First-principles data

elemental silicon, vacancy-assisted diffusion of substitutional carbon on silicon sites, path: the lowest for long-range travel, charge 0 by hybrid DFT (HSE06) (remark: a change of spin could lower the barrier) → E_mig 2.56 eV
A-type lanthanum(III) oxide, vacancy-assisted diffusion of substitutional hafnium on lanthanum sites, path: the lowest for long-range travel within one plane, charge -2 by DFT (r2SCAN) (remark: not checked against measurements) → E_mig 1.89 eV